Calculated properties

LiF [P-6m2] / r2SCAN, static, by perturbation theory / static powder SHG coefficient 0.00 pm/V / largest static nonlinear optical coefficient d for parallel polarisations 0.00 pm/V